Calculated properties

- the gas-phase dissociative ionization e⁻ + SiF(NMe2) → SiF + NMe2⁺ + 2 e⁻: B2GP-PLYP-D3(BJ)//ωB97X-D3(BJ) (remark: not checked against measurements; a ground state's spin is unsure; the ion is taken intact, though it has a lower isomer) thermodynamic threshold energy at 0 K 12.98 eV